Simulation summary

Crystal	Functional	Remark	Refractive index at 1550 nm
a-Ge21As42Te37	r2SCAN with HSE06's shift	a learned potential made the glass	4.150
amorphous Sb39Ge29S32	r2SCAN with HSE06's shift	a learned potential made the glass	4.448